Computed values

Formula & Theory & Remark & Adatom adsorption energy E$_{ads}$ (gas-phase atom as zero, negative if bound) [eV] \\
\hline
a single Cu adatom on Pt(111) under 1.5% of biaxial tension & RPBE & the same calculation in r2SCAN+rVV10 missed its lab check on metal adatoms; the program warned about an electronic state & -2.852 \\